LDA run on Al2TeSe (space group No. 160), isolated sheet, thickness of 2 layers (remark: doubtful) finished: ionization potential = 5.27 eV
PBEsol run on IrRh2Al3 (space group No. 164) finished: calculated band gap = 0.00 eV
PBE+D3(BJ) run on Ga2SeS (space group P3m1), sheet, 1 layer (remark: doubtful) finished: electron affinity = 3.66 eV
PBEsol+D3 run on AgBiPCl (space group R3m), sheet, 1 layer finished: formation energy per atom = -0.04 eV per atom
HSE06@PBE run on magnesium phosphide (Mg3P2) (space group No. 164), (11-20)-oriented surface, d_slab = 12.4 Å finished: calculated direct band gap = 1.631 eV; vs expt.: bulk Mg3P2 (Ia-3): band gap 1.6 eV (approximate value)
PBE run on BiSb (space group P21/m), (010) surface, 6.7 Å film finished: avg. NN distance r_NN = 2.881 angstrom, geometric slab thickness excluding atomic radii = 4.416 angstrom, separation of the closest pair of atoms = 2.783 angstrom
PBEsol run on niobium phosphide (NbP) (space group No. 109) finished: a = 3.319 angstrom, length of lattice vector c = 11.28 angstrom, mass density = 6.620 g/cm^3, avg. NN distance r_NN = 2.518 angstrom, separation of the closest pair of atoms = 2.518 angstrom; vs expt.: a = 3.34, c = 11.408 Å (β), density 6.5 g/cm³ (tetragonal, 298 K)
r²SCAN run on MgZnO2 (space group No. 115), neutral vacant Mg site, 64-atom host supercell finished: total spin moment m_s of the cell = 2 μB, maximum local spin moment = 0.310 μB
r²SCAN run on Hf2CO (space group No. 166), (10-10)-oriented surface, d_slab = 5.6 Å finished: workfunction = 4.02 eV
LDA run on Ga2NP (space group No. 156), S dopant on a P site, 25% S-doped, under -4.5% (0001) epitaxial strain finished: density of states within about 0.4 eV of the Fermi energy = 0.150 states/eV per atom
PET-OMat-S (machine-learned potential) run on LiFeN (space group No. 186) finished: formation energy per atom = -0.31 eV per atom
r²SCAN run on Na2Ag2TeSe (space group No. 99) finished: V/N = 23.7 Å³/atom
PBEsol run on YScIn2N4 (space group No. 123), neutral vacant N site (next to 2 In and 4 Y), 32-atom host supercell finished: mean radial displacement of the defect's first coordination shell (positive outward) = 0.003 angstrom, maximum change in position of a host atom = 0.087 angstrom
r²SCAN run on TaMoSe2S2, sheet finished: avg. NN distance r_NN = 2.468 angstrom, geometric thickness (center to center of the outermost atoms) = 3.414 angstrom, a = 3.342 angstrom, b lattice parameter = 5.784 angstrom, mean interatomic distance between selenium and its 3 nearest neighbouring atoms = 2.574 angstrom, mean interatomic distance between sulfur and its 3 nearest neighbouring atoms = 2.431 angstrom
PBE run on YScInN3 (space group No. 107), (1 1 0)-oriented surface, d_slab = 9.5 Å finished: avg. NN distance r_NN = 2.253 angstrom, geometric slab thickness excluding atomic radii = 7.191 angstrom, separation of the closest pair of atoms = 2.159 angstrom
r²SCAN run on Nb2WVO8 (space group Cmm2), (010) surface, 3.4 Å film (remark: not the ground state; doubtful: it includes the strain energy of another functional's geometry) finished: γ_surf = 1.12 J/m2